First-principles data

Crystal  Symmetry  System  Method  Remark  Result
(2×1) phase of H-covered Ge(001)  -  reaction SiH4(g) + H* → SiH3* + H2(g) (exchange with a surface group; the molecule's Si atom gives one of its own H atoms to the leaving group, and takes the surface's) at a surface Sn atom next to Ge, 2.56 nm² cell  ωB97M-V//r²SCAN+rVV10  not checked against measurements  E_ads before reaction (negative = bound) -0.26 eV; energy change on going from the separated reactants to the separated products -0.27 eV; product-complex energy relative to the separated reactants (products adsorbed, not yet desorbed) -0.34 eV; desorption energy of the gas-phase product 0.08 eV
O-site N near the a-HfO₂/a-InGa₃Zn₂O₈ interface  -  1.1 Å into the amorphous HfO2 from interface 1, at a site bonded to 3 Hf  HSE06  one site in one model; a metastable level; this method missed its lab check  E(0/-1) − EV, with EV of amorphous InGa₃Zn₂O₈ 2.12 eV; trap level (0/-1) below EC of a-InGa₃Zn₂O₈ 0.75 eV; E(0/-1) − EV, with EV of amorphous HfO₂ 1.56 eV; trap level (0/-1) below EC of a-HfO₂ 3.99 eV
amorphous InGaZnO4 (cooled at 270 K/ps)  -  metal atom (of those within 4 Å) whose 1s level changes most at interstitial H (charge +1)  r2SCAN  such values missed their lab check; a learned potential made the glass; some sites include a lasting rearrangement of the glass  ⁷¹Ga nuclear quadrupole coupling constant C_Q (mean absolute value, 14 sites with Ga in that position) 16.6 MHz; minimum absolute ⁷¹Ga quadrupolar coupling constant C_Q among 14 sites where that atom is Ga 6.5 MHz; largest absolute ⁷¹Ga NQCC (C_Q) across 14 sites where that atom is Ga 28.1 MHz; site-to-site variation (1σ) in the magnitude of the ⁷¹Ga nuclear quadrupole coupling constant C_Q among 14 gallium sites 6.7 MHz; mean absolute quadrupolar coupling constant C_Q (e²qQ/h) of ⁷¹Ga over the 10 sites with 4 O neighbours 16.5 MHz; mean absolute quadrupolar coupling constant C_Q (e²qQ/h) of ⁷¹Ga over the 4 sites with 5 O neighbours 16.7 MHz
amorphous multicomponent oxide with In, Ga and Zn cations in a mole ratio of 1:1:2  -  Ga atom (neighbours O at 1.84, 1.85 and 1.92 Å; H at 1.55 Å; nearest metal Ga at 2.99 Å; 1.55 Å from the defect) at an O vacancy holding one H (charge -1; as H on metal; the missing O was bonded to 1 In, 1 Ga and 1 Zn; nearest metals Ga at 1.7 Å, In at 2.2 Å, Zn at 2.4 Å, Zn at 3.1 Å and Zn at 3.2 Å)  HSE06 ΔSCF on r²SCAN geometries  not checked against measurements; a learned potential made the glass; it may ionize in a larger cell; metals trap two of the electrons, and in HSE06 such forms are almost never as stable as charge +1; without the cell's charged background, about 0.2 eV higher per unit of positive charge  Ga 2p core-level shift (CLS) from the mean Ga binding energy in the pristine film -0.22 eV
the reaction SiH2Cl2* → SiHCl2* + H* on Si-terminated Mo3Si(110) precovered with 8.9 Cl per nm²  -  1.35 nm² cell  RPBE//rev-vdW-DF2  the barrier may be too low, as DFT didn't follow the whole path; it binds differently on the clean surface  coverage-induced shift of the transition-state energy from its clean-surface value, both relative to the gas phase 3.77 eV
(101) surface of α-cristobalite SiO₂ with 4.9 Q³ silanols/nm²  -  gain peak (mostly the O-C stretch of CH3 bonded to O) in the infrared difference spectrum (after less before, reacting groups only, field normal to the surface, 20 cm-1 line width) of the step O-Hf(OMe)3* + H2O → O-Hf(OH)(OMe)2* + MeOH (earlier: Hf(OMe)4 monomer binds at O-H and loses OMe as MeOH), 1.6 nm² cell  r²SCAN+rVV10  such values missed their lab check in r2SCAN+rVV10; the product may have lower forms  band position (harmonic approximation) 1217 cm^-1
the reaction Co(Me-amd)2* + H* → Co(Me-amd)* + HMe-amd* on Co/Si-terminated CoSi(100) precovered with 10.2 H per nm²  -  1.56 nm² cell, HMe-amd: N,N'-dimethylacetamidine, Me-amd: N,N'-dimethylacetamidinate  r²SCAN+rVV10//rev-vdW-DF2  the same calculation in rev-vdW-DF2 missed its lab check on clean surfaces' barriers; the energy of spin polarization is rev-vdW-DF2's; a lower minimum lies just before the saddle; DFT didn't follow the whole path; the slab's lower magnetic state isn't used  ΔE‡ from the separately adsorbed reactants 1.35 eV
S substituting for one Si atom at a depth of 5.0 Å in Si/Ti-terminated TiSi(210)  -  axes b < c < a  BEEF-vdW on rescaled rev-vdW-DF2 geometries  the same calculation in rev-vdW-DF2 missed its lab check on pure metals  substitution energy of S for Si (S referenced to gas-phase H₂S minus H₂, Si to solid Si) 0.39 eV
Bi segregated at the Σ9 (221)[11̄0] symmetric tilt grain boundary in bcc Mo  -  substituting for Mo 1.1 Å from the boundary plane, one solute atom per 0.89 nm²  r2SCAN  this method missed its lab check  E_seg relative to a substitutional site in bulk Mo (negative if bound) -1.08 eV
Pb2ZrTiO6  R3m  Ir on Pb's site, on the 3a site with 9 O neighbours at a mean 2.77 Å  r²SCAN with HSE06 band edges  a lower state may be missing  ZPL of the conduction-band-to-defect transition (initial charge state 0) 2.07 eV; Franck-Condon shift dFC for capture of an electron by a center of charge 0 0.77 eV; average vibrational quantum for electron capture by a centre of charge 0 59 meV; lower limit of the Huang-Rhys parameter for electron capture at q = 0 12.9; classical energy barrier to non-radiative electron capture by the defect in charge state 0 0.55 eV; spectral width of the emission at room temperature (e⁻ capture, initial q = 0) 0.56 eV
OH/H-terminated Si(100)-(2×1) (one of each per dimer, all OH on the same side of the dimer row)  -  N atom (in C6H19AlN3; bonded to 2 C and Al; accepting an H bond from O) of reacted Al(NMe2)3 (turned into C6H19AlN3 (with H from the slab, on O)), coverage 0.85 per nm²  r²SCAN ΔSCF on r²SCAN+rVV10 geometries  not checked against measurements; the surface is metastable, as it has a lower form; other products may be lower  ΔEB(N 1s) relative to N bonded to 2 C and Al in Al(NMe2)3(g) -0.70 eV; initial-state part of the N 1s shift (relative to N bonded to 2 C and Al in gaseous Al(NMe2)3) 0.50 eV; final-state (screening) part of the N 1s shift (relative to N bonded to 2 C and Al in gaseous Al(NMe2)3) -1.20 eV
orthorhombic RhSi  Pnma  random distribution of Rh on the Si sublattice, 12.0 per 100 lattice sites, or 24% of the Si sites  PBEsol  the lattice partly rebuilt itself on relaxing; a cell changed shape, which a film might not allow; not fully relaxed  typical nearest-neighbour Si–Si separation 2.66 Å; typical interatomic distance from silicon to the closest rhodium atom 2.35 Å; typical nearest-neighbour Rh–Rh separation 2.66 Å
hydroxylated bixbyite Y2O3(111), with 3.1 bridging OH per nm²  -  reaction O-H* + YCp3 → O-Y(C5H5)2* + CpH (first ligand exchange), 1.94 nm² cell  HSE06-D3(BJ)//r²SCAN+rVV10  not checked against measurements  E_ads before reaction (negative = bound) -1.85 eV; energy change on going from the separated reactants to the separated products -0.97 eV; E(separated products, best site found) − E(separated reactants) -1.11 eV; product-complex energy relative to the separated reactants (products adsorbed, not yet desorbed) -1.52 eV; desorption energy of the gas-phase product 0.55 eV
reaction Ru(cymene)(chd)* → Ru(cyclo[CH2CHCHCHCHCH])(cymene)* + H* on Ru(10-15) precovered with 5.9 O per nm²  -  1.69 nm² cell, chd: 1,3-cyclohexadiene, cymene: p-cymene  r²SCAN+rVV10//rev-vdW-DF2  the same calculation in rev-vdW-DF2 missed its lab check on clean surfaces' barriers; the layer rearranges into a higher form than its reference, and a lower one may exist; an adsorbate's ring lies on the surface, and has nearly left its metal; an adsorbed state may be short-lived; it may split as it lands; the barrier may be far too high, as the path may not begin at the reactant's lowest pose; the search may have missed a lower arrangement of the layer  Ea from the adsorbed reactant 0.81 eV
hexagonal TiB₂  P6/mmm  C at a vacancy trap on the B sublattice, C next to 3 B  r2SCAN  not checked against measurements  binding energy Eb between the vacancy and the C interstitial (zero-point vibrations omitted, positive if binding is favourable) 7.94 eV; E_bind(C_i–vacancy) incl. ZPE (attraction positive) 7.99 eV
amorphous multicomponent oxide with In, Ga and Zn cations in a mole ratio of 3:1:1  -  O atom (bonded to 1 In, 1 Ga and 2 Zn; 2.82 Å from the defect) at an O vacancy holding two H (charge 0; as two H on metals; the missing O was bonded to 2 In and 1 Ga; nearest metals In at 1.8 Å, Ga at 2.0 Å, In at 2.9 Å, Zn at 3.1 Å and In at 3.3 Å)  LAK on r²SCAN geometries  such values missed their lab check; a learned potential made the glass; includes a lasting rearrangement of the glass  ¹⁷O quadrupole coupling constant (C_Q) 2.69 MHz